r²SCAN run on Au2 In1 U1 (Fm-3m) finished: nearest neighbours (Au–In) = 3.05 Å, nearest neighbours (U–Au) = 3.05 Å